Task: estimate the HSE06 result for trigonal Sr₃Hf₂PbO₉ (space group P3̄m1, trigonal).
Answer: calculated electronic band gap 4.9 eV

Task: estimate the B3PW91 result for tetragonal AgInS₂ (-1.5% biaxial strain parallel to (001)).
Answer: calculated electronic band gap 1.8 eV
Experiment gives unstrained AgInS2 (chalcopyrite, I-42d) a band gap of 1.87 eV (300 K).

Task: estimate the evGW0@PBEsol result for rock-salt CsF (space group Fm-3m).
Answer: calculated electronic band gap 8.9 eV
In the lab, it shows a band gap of 10.0 eV.

Q: What does r2SCAN give for LaTaNbPt2 (space group I-4m2)?
A: The calculated electronic band gap is 0.0 eV.

Q: What does rVV10 give for bismuthinite (Bi₂S₃) (-2.4% axial strain in the [001] direction)?
A: The calculated electronic band gap is 1.2 eV.
In experiments on unstrained Bi2S3 (Pnma), the band gap is 1.3 eV (direct).

Task: estimate the vdW-DF2 result for monoclinic Sn₂Si₃ (space group Cm, monoclinic) (in the unit cell of Ge₂Si₃).
Answer: calculated electronic band gap 0.0 eV

Q: What does AM05 give for monoclinic WNb (space group P2₁/m, monoclinic) (in the unit cell of TaNb)?
A: The calculated electronic band gap is 0.0 eV.

Q: What does HISS give for Ba2Sn3O8 (space group C2/m) (-0.75% biaxial strain in the (001) plane)?
A: The calculated electronic band gap is 4.9 eV.